{"compound": "trigonal Cu2Ni2Co", "space_group": "P-3m1", "method": "HSE", "remark": "doubtful: the cells may be in different spin or electronic states, so their differences needn't come from the stated change", "DOS within ~0.4 eV of EF [states/eV per atom]": 0.437, "spin polarization near the Fermi level [%]": -51.28, "max. atomic spin moment ms [μ_B]": 2.134}
{"compound": "orthorhombic AlInSc4", "space_group": "Amm2", "method": "SG4", "DOS within ~0.4 eV of EF [states/eV per atom]": 1.161}
{"compound": "tetragonal Au12Pd3V", "space_group": "P4/mmm", "method": "r2SCAN+D3(BJ)", "DOS within ~0.4 eV of EF [states/eV per atom]": 0.441, "spin polarization near the Fermi level [%]": 23.63, "max. atomic spin moment ms [μ_B]": 2.624}
{"compound": "monoclinic Ni2Zr3Si4", "space_group": "C2/m", "method": "GGA-PBEsol", "DOS within ~0.4 eV of EF [states/eV per atom]": 0.402}
{"compound": "Sc2C", "space_group": "P-3m1", "system": "Co substituting for Sc, 1 in 18", "method": "vdW-DF2", "DOS within ~0.4 eV of EF [states/eV per atom]": 0.861}
{"compound": "tetragonal Co3Ru3WTi", "space_group": "P-4m2", "system": "neutral point defect V_Co (next to 2 Co, 6 Ru, 2 Ti and 2 W), 32-atom supercell", "method": "r²SCAN", "DOS within ~0.4 eV of EF [states/eV per atom]": 1.030}
{"compound": "monoclinic Zr2Hf5N2", "space_group": "C2/m", "system": "point defect C_N, substitution level 1/8", "method": "HSE", "DOS within ~0.4 eV of EF [states/eV per atom]": 0.631}
{"compound": "cubic SnPtHf6", "space_group": "Pm-3", "method": "HSE03", "DOS within ~0.4 eV of EF [states/eV per atom]": 0.752}